Formula & System & Method & Remark & Segregation energy from a substitutional site in bulk Ru (negative if bound) (most stable site) [eV] \\
\hline
Mo solute atom at the [0001]-tilt Σ7 (21-30) symmetric GB in hexagonal close-packed Ru & 0.61 nm² per solute atom & DFT (r2SCAN) & this method missed its lab check & -0.41 \\